Simulation summary

Task: estimate the RPBE+U result for orthorhombic titanium orthosilicate (TiSiO4) (space group Cmmm).
Answer: me* 0.93 m0

Q: What does PBEsol give for monoclinic Sc3YB2N6 (space group Cm)?
A: The me* is 1.27 m0.

Q: What does revPBE+D3(BJ) give for trigonal indium gallium selenide InGa3Se4 (space group P3m1)?
A: The me* is 0.09 m0.

Task: estimate the PBEsol result for cubic Ba2ZnTeO6 (space group Fm-3m).
Answer: me* 0.19 m0

Q: What does PBE+D3(BJ) give for trigonal Ga4TeSeS2 (space group P3m1)?
A: The me* is 0.14 m0.

Q: What does PBE+D3 give for In3GaAl2N6 (space group Cm) (+2% biaxial strain in the (100) plane)?
A: The me* is 0.11 m0.

Task: estimate the PBEsol result for tetragonal barium hafnium tin oxide Ba3HfSnO7 (space group I4mm).
Answer: me* 0.51 m0

Q: What does LAK give for an isolated sheet of platinum(IV) selenide (PtSe2) (+0.5% in-plane uniaxial strain perpendicular to the shortest lattice vector) (remark: doubtful)?
A: The me* is 0.32 m0.

Task: estimate the PBEsol result for CsNiCl3-type cesium cadmium tribromide.
Answer: me* 0.31 m0

Q: What does PBEsol give for In2GaAlO6 (space group P-6m2) (+2.4% uniaxial strain along [0001], other dimensions held)?
A: The me* is 0.22 m0.

Q: What does mBJ give for ZnSiN2 (space group R3m)?
A: The me* is 0.28 m0.

Task: estimate the PW91 result for CsCl-type TlBr (space group Pm-3m) (on the lattice of TlI).
Answer: me* 0.23 m0
Experimentally, unstrained TlBr (CsCl structure, Pm-3m) has an electron mass of 0.525 m_e (polaron mass, R point).

Task: estimate the r2SCAN result for spinel nickel orthogermanate (remark: doubtful).
Answer: me* 0.36 m0

Q: What does LAK give for monoclinic Ge2SiN4 (space group Pm)?
A: The me* is 0.33 m0.

Task: estimate the LDA result for Sc2InAlN4 (space group Pmmm) (at 15 GPa).
Answer: me* 0.23 m0

Task: estimate the PBE result for cubic silver niobium sulfide Ag3NbS4 (space group P-43m).
Answer: me* 1.38 m0

Task: estimate the WC result for orthorhombic cadmium manganite (CdMn2O4) (space group Fddd).
Answer: me* 0.85 m0

Q: What does PBEsol give for orthorhombic hafnium germanate (HfGeO4) (space group Cmmm)?
A: The me* is 0.34 m0.

Task: estimate the LAK result for trigonal CaMg2PBi (space group P3m1) (+3.6% (11-20) biaxial strain, out-of-plane dimension fixed).
Answer: me* 0.14 m0

Task: estimate the PBE+D3(BJ) result for anti-Ruddlesden-Popper Ca4Sb2O (+1.6% (001) biaxial strain, out-of-plane dimension fixed).
Answer: me* 0.21 m0

Task: estimate the r2SCAN+D3(BJ)-ATM result for rhombohedral lithium niobium sulfide LiNbS3 (space group R3c).
Answer: me* 0.72 m0

Q: What does AM05 give for monoclinic hafnium zirconium oxide HfZr2O6 (space group C2)?
A: The me* is 0.64 m0.

Q: What does PBEsol give for tetragonal barium lead hafnium oxide BaPbHf2O6 (space group P4/mmm) (+1.6% (001) biaxial strain, out-of-plane dimension fixed)?
A: The me* is 0.43 m0.

Task: estimate the LDA result for langasite-type Ba3Ga3Si2TaO14.
Answer: me* 0.58 m0

Q: What does PBE give for cubic thallium hexachlorostannate (Tl2SnCl6) (space group Fm-3m) (biaxially strained by -0.8% in the (110) plane)?
A: The me* is 0.54 m0.

Task: estimate the rSCAN result for rhombohedral Li2GeMoO6 (space group R-3) (P = 4 GPa) (remark: doubtful).
Answer: me* 1.58 m0

Q: What does PBE give for BaSrHfZrO6 (space group F-43m)?
A: The me* is 0.50 m0.

Task: estimate the PBEsol result for CdZnSe2 (space group P3m1) (+4.5% shear strain between [1-100] and [0001]) (remark: doubtful: the differences between the cells may be largely numerical noise or rounding).
Answer: me* 0.07 m0

Task: estimate the PBEsol result for ZrGeSi2O8 (space group C2/m) (+2.4% biaxial strain in the (001) plane) (remark: doubtful).
Answer: me* 0.93 m0

Q: What does PBE give for monoclinic GeSi2N4 (space group Pm) (under uniaxial strain of -2% in the [001] direction)?
A: The me* is 0.41 m0.

Task: estimate the revPBE result for wurtzite MgTe (space group P63mc) (-1% biaxial strain in the (0001) plane).
Answer: me* 0.19 m0

Q: What does r2SCAN give for Sc2GaAlO6 (space group P-6m2) (-0.75% uniaxial strain along [1-100])?
A: The me* is 0.58 m0.